compound; symmetry; system; method; remark; result
ZnMoN2; P63mc; (10-11) surface, ending in N over N and ZnN and, on the other side, ending in N over Mo; r²SCAN; -; "mean specific surface energy 2.52 J/m2; average of the principal surface stresses (mean of both faces, tension positive) 2.0 N/m"
Al8Fe4Ho; I4/mmm; (110) surface plane, top layer a half layer of Fe, then 2 Al; r²SCAN; -; change in distance of the outermost Fe atoms from the slab midplane on relaxation -0.15 Å
orthorhombic antiperovskite OSiSr3; -; (010) surface plane, top layer a half layer of Sr, then SrSi, from the bulk band edges; HSE; -; valence band maximum below the vacuum level 2.2 eV
cristobalite-type BPO4; I-4; Cl on O's site, in the growth that favours it most; r2SCAN with HSE06 band edges; -; "defect formation energy at the valence band maximum (q = +1) -2.09 eV; defect formation energy at the valence band maximum (q = 0) 3.80 eV; defect formation energy at the valence band maximum (q = -1) 9.07 eV"
TaW; C2/m; (100) surface, ending in TaW over TaW; r²SCAN; -; "change in distance of the outermost W atoms from the slab midplane on relaxation -0.19 Å; change in distance of the outermost Ta atoms from the slab midplane on relaxation -0.04 Å"
O5PdSr2Zn; Cmc21; point defect Li_Sr, Wyckoff 4a, (x, y, z) = (0, 0.1, 0), μi fixed by the compound's decomposition products; r2SCAN with HSE06 band edges; -; "defect formation energy at the valence band maximum (q = +1) 0.60 eV; defect formation energy at the valence band maximum (q = -1) 2.13 eV"
Ba2HfS2Se2; I4/mmm; point defect H_i, at the chemical potential limit most favorable to the defect; r2SCAN+rVV10 with HSE06 band edges; -; energy of defect formation with the Fermi level at the gap centre 0.74 eV
La2O7Si2; P1; point defect Cl_O, Wyck. 1a, frac. coords. 0.64 0.04 0.01, most defect-favoring growth limit; r2SCAN with HSE06 band edges; further charges may be stable; energy of defect formation with the Fermi level at the gap centre 1.54 eV
Ba2O16Zr7; R-3; point defect Zr_i; r2SCAN with HSE06 band edges; further charges may be stable; "ZPL energy for hole capture by the +3 charge state 3.71 eV; lattice relaxation energy for hole capture by the +3 charge state 0.93 eV; average phonon energy ⟨ħω⟩ for hole trapping at a defect of charge +3 72 meV; lower limit of the Huang-Rhys parameter for hole capture at q = +3 12.9; classical barrier for nonradiative hole capture in charge state +3 2.08 eV; vertical emission energy for radiative hole capture by the +3 state 2.78 eV"
Al2GeN4Zn; I-42m; point defect v_N; r2SCAN with HSE06 band edges; -; "ZPL energy for hole capture by the 0 charge state 3.42 eV; lattice relaxation energy for hole capture by the 0 charge state 0.73 eV; average phonon energy ⟨ħω⟩ for hole trapping at a defect of charge 0 59 meV; lower limit of the Huang-Rhys parameter for hole capture at q = 0 12.4; classical barrier for nonradiative hole capture in charge state 0 2.46 eV; vertical emission energy for radiative hole capture by the 0 state 2.68 eV"
AlTaO4; Pbcn; (110) surface, ending in O over Al, from the bulk band edges; HSE; -; conduction band minimum below the vacuum level 3.6 eV
AlN; -; migration of the Fe_Al–v_Al pair, q=-3, unpaired electrons: 5; HSE; -; "2D migration barrier in the (0 0 1) plane 2.33 eV; energy of the highest-lying transition state in which the impurity atom moves 1.41 eV"